Simulation summary

| Crystal | Symmetry | Case | Method | Remark | Result |
|---|---|---|---|---|---|
| wurtzite AlN with O replacing N at the 180° domain wall on (21-30) | - | an IDB* with a kink every 2½ cells, whose step moves those kinks, charge +1, one defect per 123 Å² of wall | r²SCAN on r²SCAN+rVV10 geometries | not checked against measurements; uncorrected for its images' field, which can attract the wall | barrier for the wall to step through the defect (easier direction) 1.125 eV; barrier for the wall to step through the defect (harder direction) 1.128 eV; highest overall climb for the wall to pass the defect (easier direction) 1.661 eV; highest overall climb for the wall to pass the defect (harder direction) 1.677 eV |
| the gas-phase dissociation ZrCl2(NEtMe)⁻ → ZrCl(NEtMe)⁻ + Cl | - | - | ωB97M-V//ωB97X-D3(BJ) | not checked against measurements | dissociation energy at 0 K 5.39 eV |
| theta-CuAl2 | I4/mcm | Re on Cu's site | PBEsol | not checked against measurements | relaxation volume 6.5 Å³; slope of the formation energy with tensile biaxial strain in the (001) plane -75 meV/%; slope of the formation energy with tensile strain under uniaxial stress along [100] -25 meV/% |
| Au(111) under 1.5% of biaxial tension | - | - | r²SCAN+rVV10 | - | work function 5.15 eV |
| gas-phase ion-pair formation e⁻ + AlMe2(iBu) → AlMe(iBu)⁺ + CH3⁻ + e⁻ | - | - | PBE0-D3(BJ)//ωB97X-D3(BJ) | not checked against measurements | thermochemical threshold energy at 0 K 9.25 eV |
| the reaction Al(C2H5)2* + ScI3* → Al(C2H5)2I* + ScI2* on Al/Sc-terminated Al3Sc(111) | - | - | RPBE//rev-vdW-DF2 | this method puts whole depositions too far uphill; an adsorbate has partly split | reaction energy (each species adsorbed separately) 0.76 eV |
| SiO₂/Ge(001) interface | - | O atom (bonded to 2 Si at 1.60 to 1.61 Å with an angle of 123°; 5.7 Å into the amorphous SiO2 from the interface) in a stack | PBEsol ΔSCF on HSE06 geometries | atoms' shifts narrowly missed their lab check; one small model of the interface | core-level O 1s binding-energy shift (relative to the mean line inside the amorphous SiO2) -0.06 eV; initial-state part of the O 1s shift (relative to the mean line inside the amorphous SiO2) -0.14 eV; final-state (screening) part of the O 1s shift (relative to the mean line inside the amorphous SiO2) 0.08 eV |
| gas-phase dissociative electron attachment e⁻ + toluene → Ph⁻ + CH3 | - | - | CCSD(T)//ωB97X-D3(BJ) | not checked against measurements | thermochemical threshold energy at 0 K 3.26 eV |
| EtOH adsorbed on TiN(111), with a full layer of O in the places of the next N, and H on one O in three | - | coverage 1.08 per nm², intact | r²SCAN+rVV10 | an idealized termination | deformation energy of the surface 0.11 eV; deformation energy of the adsorbate 0.04 eV; interaction energy of the deformed adsorbate and surface -0.94 eV; nonlocal dispersion term of the adsorption energy -0.24 eV |
| isolated neutral Mg–La atom pair | - | lowest electronic state found | scalar-relativistic r²SCAN | - | highest occupied orbital energy (0.25 Å apart) -2.87 eV; highest occupied orbital energy (0.3 Å apart) -3.13 eV; highest occupied orbital energy (0.35 Å apart) -2.98 eV; highest occupied orbital energy (0.4 Å apart) -3.35 eV; highest occupied orbital energy (0.45 Å apart) -2.67 eV; highest occupied orbital energy (0.5 Å apart) -2.52 eV |
| TS of the ligand exchange AlF₃(g) + Si₂H₆(g) → AlHF₂(g) + SiH₃SiH₂F(g) | - | singlet path | ωB97X-D3(BJ) | - | Si-F distance (forming bond) 1.92 Å; Si-F Mayer bond order (forming bond) 0.48 |
| TS of the ligand exchange Pt(CH₂CHCH₂)₂(g) + Zn(C₂H₅)₂(g) → Pt(CH₂CHCH₂)(C₂H₅)(g) + Zn(CH₂CHCH₂)(C₂H₅)(g) | - | singlet path | ωB97X-D3(BJ) | - | Pt-C distance (breaking bond) 2.16 Å; Pt-C Mayer bond order (breaking bond) 1.42; Zn-C distance (breaking bond) 2.12 Å; Zn-C Mayer bond order (breaking bond) 0.67; Pt-C distance (forming bond) 2.46 Å; Pt-C Mayer bond order (forming bond) 0.25 |
| a 3-atom Rh cluster on bare GaN(10-10) | - | lowest flat-lying form | r²SCAN+rVV10 | - | shortest Rh-Rh distance within the cluster 2.50 Å; shortest distance to a surface N atom 1.99 Å; net Bader charge on the cluster 0.03 e; net Hirshfeld spin moment on the cluster 1.1 μB; adhesion energy against the free cluster frozen in this shape (positive if bound) 7.86 eV |
| amorphous silicon oxyfluoride (SiOF) whose F atomic fraction is 7% (represented by Si₃₆F₈O₆₈) | - | one He atom | transition-state theory on r²SCAN+rVV10 | not checked against measurements; the glass is a bond-switching model; uncertain by an order of magnitude or more; a real film may be far more permeable | log10 of the permeability in mol/(m s Pa) (dilute gas, 25 °C, median over 5 cells) -15.8; log10 of the permeability in mol/(m s Pa) (dilute gas, 200 °C, median over 5 cells) -14.7; log10 of the permeability in mol/(m s Pa) (dilute gas, 400 °C, median over 5 cells) -14.2; log10 of the permeability in mol/(m s Pa) (dilute gas, 900 °C, median over 5 cells) -13.6 |
| gaseous Mn(MeCp)(CO) | - | name: carbonyl(methylcyclopentadienyl)manganese | binary-encounter-Bethe (BEB) theory on Hartree-Fock orbitals with an ωB97M-V threshold | not checked against measurements; Hartree-Fock's electronic state may differ from DFT's | total electron-impact ionization cross section at 8 eV 0.231 Å²; total electron-impact ionization cross section at 10 eV 0.879 Å²; total electron-impact ionization cross section at 12 eV 1.79 Å²; total electron-impact ionization cross section at 15 eV 3.12 Å²; total electron-impact ionization cross section at 20 eV 6.59 Å²; total electron-impact ionization cross section at 30 eV 12.3 Å² |
| AlN(10-10) slab, initially bare, with H surface coverage of 19.4 atoms per square nanometre | - | 0.93 nm² cell | r²SCAN+rVV10 | a rebuilt layer, which a real surface needn't reach | number of broken back bonds in the cell 4 |
| Zn adatom on free-standing single-layer hexagonal BN with a four-atom vacancy (one N plus its three nearest neighbours) whose 6 rim atoms are singly H-terminated | - | where it lands, in a periodic sheet of 74 atoms | r²SCAN+rVV10 | - | highest filled level relative to the vacuum (on the atom's side) -6.02 eV; lowest empty level relative to the vacuum (on the atom's side) -1.54 eV |
| substitutional N on the O site in amorphous In-Ga-O (In:Ga = 3:1) | - | at an O site originally bonded to Ga at 1.93 Å, In at 2.14 Å, In at 2.16 Å, In at 2.27 Å | HSE06 (relaxed in HSE06) | a learned potential made the glass; not checked against measurements, and a related check on crystals missed; one site in one model | effective correlation energy U -0.88 eV |
| surface reaction CHCHCHCC_ads → CCHCHCC_ads + H_ads on single-crystal Ru(10-11) | - | - | RPBE//rev-vdW-DF2 | - | activation barrier from the adsorbed reactant 0.50 eV |
| amorphous SiO2 | - | one CH4 molecule | PBE0-D3(BJ) on r²SCAN+rVV10 geometries | not checked against measurements; a learned potential made the glass | solution energy at the lowest site (from the free gas, negative if bound, median over 5 cells) -0.34 eV |
| the second intermediate in the aqueous cleavage of the Si-N bond of Si(NH2)3-NHSiH3 (a cluster model of silicon nitride) by F⁻ with NH4⁺ | - | 3 further explicit waters, etchant at 1 mol/L, its parts already together, associative path; at this point: adduct | ωB97M-V/SMD//B3LYP-D4 | - | Si-N Wiberg bond order (bond to the leaving group) 0.39; intrinsic atomic orbital charge on the central Si 1.77 e; intrinsic atomic orbital charge on the leaving N -0.96 e; Si-F Wiberg bond order (new bond) 0.48 |
| gaseous LaCl2(NMe2) | - | - | PBE0-D3(BJ) | - | La-Cl distance (centre to ligand) 2.623 Å; La-N distance (centre to ligand) 2.192 Å; intrinsic atomic orbital charge on the central La 1.17 e; Bader charge on the central La 2.06 e |
| amorphous In-Ga-Zn-O (In:Ga:Zn = 2:2:1) | - | O atom (bonded to 3 In at 2.07 to 2.10 Å), defect-free, quenched sample 4 | LAK on r²SCAN geometries | such values missed their lab check; a learned potential made the glass | quadrupole coupling C_Q of ¹⁷O 3.23 MHz |
| layered hexagonal phase of GaN with a lanthanum cation fraction of 16.7%, constrained to stay flat | - | clamped to the wurtzite phase's (0001) plane at +1% biaxial strain, one quasi-random Ga40La8N48 cell | LDA | not checked against measurements | lattice constant a 3.318 Å; lattice constant c 5.251 Å |
| La₂BiO₂ | I4/mmm | r2SCAN structure | HSE06 | - | mean Fermi velocity 11.4 ×10⁵ m/s |
| gas-phase dissociative electron attachment e⁻ + BCl2(OiPr) → BCl2 + OiPr⁻ | - | - | ωB97M-V//ωB97X-D3(BJ) | not checked against measurements | thermochemical threshold energy at 0 K 4.24 eV |
| the gas-phase ion-pair formation e⁻ + GeMe3(NSi2H6) → GeMe3⁺ + NSi2H6⁻ + e⁻ | - | - | ωB97M-V//ωB97X-D3(BJ) | not checked against measurements | thermochemical threshold energy at 0 K 7.44 eV |
| the reaction C2H6* → C2H5* + H* on Si-terminated IrSi(011) (axes b < a < c) | - | - | r²SCAN+rVV10//rev-vdW-DF2 | not checked against measurements | reaction energy (each species adsorbed separately) -0.70 eV |
| surface reaction CH₂N_ads → HCN_ads + H_ads on single-crystal Rh(111) | - | - | rev-vdW-DF2 | this method missed its lab check | activation barrier from the adsorbed reactant 0.87 eV |
| the gas-phase reaction RuCp2 + SiH(OSiH3)3 → RuHCp + Si(OSiH3)3(cyclo[CHCHCHCHCH]) | - | second reactant: a molecular model of a hydride; surface modeled: silica | transition-state theory with Eckart tunneling on PBE0-D3(BJ)//ωB97X-D3(BJ) | not checked against measurements; in ωB97M-V at 300 °C it's limited by the products' separation, so only an upper bound | log10 of the rate constant in cm³ molecule⁻¹ s⁻¹ (100 °C, high-pressure limit) -53.5; log10 of the rate constant in cm³ molecule⁻¹ s⁻¹ (200 °C, high-pressure limit) -43.7; log10 of the rate constant in cm³ molecule⁻¹ s⁻¹ (300 °C, high-pressure limit) -37.3; log10 of the rate constant in cm³ molecule⁻¹ s⁻¹ (400 °C, high-pressure limit) -32.8 |
| ZnO | - | vacancy on the O sublattice, charge +2, no free-carrier scattering, 1e20 defects/cm³, averaged over directions | HSE06 (partly with r²SCAN force constants) + T-matrix and Boltzmann transport | the same calculation in r2SCAN missed its lab check on dopants that give free carriers; the defect's scattering is probably a little low; a lower structure may have been missed; this charge state may not be the stable one | lattice thermal conductivity at 300 K (free paths limited by boundaries to 20 nm) 8.42 W/(m K); lattice thermal conductivity at 300 K (free paths limited by boundaries to 100 nm) 14.3 W/(m K); lattice thermal conductivity at 300 K (free paths limited by boundaries to 1000 nm) 21.9 W/(m K) |
| Si | - | interstitial Co (Coᵢ), net spin 2 μB at charge +1 and 1 μB at charge 0 | DD-r²SCAN | the spin is unsure; such values missed their lab check | relaxation energy (charge +1, from the geometry of charge 0) 0.16 eV; Huang Rhys factor (charge +1, from the geometry of charge 0) 8.8; effective phonon energy (charge +1, along the +1/0 configuration coordinate) 19 meV; relaxation energy (charge 0, from the geometry of charge +1) 0.04 eV; Huang Rhys factor (charge 0, from the geometry of charge +1) 2.8; effective phonon energy (charge 0, along the +1/0 configuration coordinate) 15 meV |